Computed values

According to GGA-PBEsol, Hf2ZrVN4 in Pmmm (at 3 GPa) (remark: doubtful: the run may have ended in a false, metastable or unconverged electronic or spin state) has a net magnetic moment μ of 0.00 μB/atom. At the LDA level, Cs2SrCdSb2 in P-4m2 shows an electron effective mass of 0.10 m0. At the PET-OMat-S (machine-learned potential) level, V2MgO5 in Cmcm, no. 63 shows an average volume per atom of 13.3 Å³/atom. At the HSE level, Nb2V2Cr6CoNi in P2/m shows a ΔHf of 0.65 eV/atom. At the BEEF-vdW level, MoTa5 in P-3m1, no. 164 shows a DOS within ~0.2 eV of EF of 1.174 states/eV per atom. At the HSE level, CoAgRu6 in P2/m (on the lattice of CoAgCu6) shows a DOS within ~0.2 eV of EF of 0.618 states/eV per atom, a spin polarisation near the Fermi level of -3.42 % and a largest atomic spin magnetic moment of 2.272 Bohr magnetons. According to vdW-DF3-opt1, Pd2Ta in Immm, no. 71 has a ΔHf of -0.49 eV/atom. According to GGA-PBEsol, NiFeTaTi in F-43m, no. 216 has a net magnetic moment μ of 0.05 μB/atom. At the MACE-MPA-0+D3(BJ) (machine-learned potential) level, SiIBr2 in C2/m, no. 12 (remark: without LO-TO splitting) shows a highest phonon wavenumber at q = 0 (without LO–TO splitting) of 544 cm-1. According to r²SCAN, Cd4S2SeTe in P3m1 (-2% uniaxial strain along [0001]) has an E_strain of 2.230 meV/atom and a σ (uniaxial, tension positive) of -1.116 GPa. At the WC level, Y2LaB6 in R-3m, no. 166 shows a theoretical bandgap of 0.00 eV. At the LDA level, In2STe2 in C2/m, no. 12 (remark: doubtful: it includes the strain energy of another functional's geometry) shows a ΔHf of -0.35 eV/atom.